DFT results

A metal with a share of the trapped electrons at interstitial H (charge -1; with two electrons trapped on metals) in amorphous InZnO_x (In/Zn = 1/5) was studied in r²SCAN ΔSCF (remark: not checked against measurements; a learned potential made the glass; most sites may ionize in a larger cell; most sites include a lasting rearrangement of the glass; most sites are probably less stable than at charge +1), where its In 3d ΔBE spread (1σ over the 14 selected sites that are In) equals 0.26 eV.